## LaYO3 (space group P3m1), neutral Y vacancy, 30-atom cell
DFT (PBE) results
net spin moment of the cell: 3 μB
largest spin moment on one atom: 0.575 μB

## tetragonal SiS₂(110) surface (space group I-42d), 13.3 Å slab
PBE+D3(BJ) results
ionization energy: 6.67 eV

## ZrSnS₄ (space group P-3m1), neutral S vacancy (next to 3 Zr), calculated in a cell of 24 atoms
PBE+D3(BJ) results
remark: doubtful: the moment doesn't fit the electron count, so bands are partly filled on this k-mesh
net spin moment of the cell: 1.121 μB
largest spin moment on one atom: 0.119 μB

## orthorhombic V₂O₅ (space group Pmmn), neutral O vacancy (3-fold site), calculated in a cell of 28 atoms
DFT (PBEsol) results
remark: doubtful: the moment doesn't fit the electron count, so bands are partly filled on this k-mesh
net spin moment of the cell: 1.875 μB
largest spin moment on one atom: 0.345 μB

## Na₂Pt (space group Cmcm), Ag at the Pt position, +1.5% biaxial strain in the (10-10) plane, 1/8 doping
optB88-vdW results
remark: doubtful: it includes the strain energy of another functional's geometry
substitution energy: 0.05 eV

## Al5PAs3Sb (space group R3m), (11-20) surface, 8.2 Å film
LAK results
ionization energy: 5.38 eV

## MgSnO₂(010) surface (space group P2₁/m), 3.5 Å slab
DFT (r2SCAN) results
electron affinity: 2.74 eV

## ScGa₂Al₃N₆(010) surface (space group C2/m), 4.5 Å slab
RPBE results
remark: doubtful: it includes the strain energy of another functional's geometry
surface energy: 2.70 J/m2

## rutile (TiO₂), (001) face, 8.8 Å slab
hybrid DFT (HSE06) results
calculated smallest direct gap: 4.101 eV
experiment: bulk TiO2 (rutile, P42/mnm): smallest direct gap 3.2 eV

## Zr3Ti10Mo2N15 (space group C2/m), far pair
DFT (LDA) results
density of states within about 0.4 eV of the Fermi level: 0.397 states/eV per atom

## GeP, Te substituting for P (site 1 of 3) in a sheet, 1 in 18
PBE+D3 results
remark: doubtful
work function: 3.97 eV

## Zr₃Cd, slab model of the (111) surface, thickness t ≈ 8 Å
DFT (PBEsol) results
lattice constant a: 6.200 Å
mean distance to the nearest neighbour: 3.046 Å
height between the outermost atoms: 5.123 Å

## In₂AlP₃ (space group P3m1)
DFT (PBEsol) results
lattice constant a: 4.056 Å
lattice constant c: 9.942 Å

## Ba₂SrHf₃O₉ (space group Cmmm)
DFT (PBEsol) results
remark: doubtful
hole mass (harmonic mean over directions): 1.206 m_e

## AgAlSSe (space group Cc)
hybrid DFT (HSE06) results
calculated smallest direct gap: 2.642 eV

## La2Ni2In (space group P4/mbm), (101) surface, 5.2 Å film
DFT (PBE) results
mean distance to the nearest neighbour: 2.554 Å
distance between the film's outermost nuclei: 4.056 Å
shortest distance between two atoms: 2.421 Å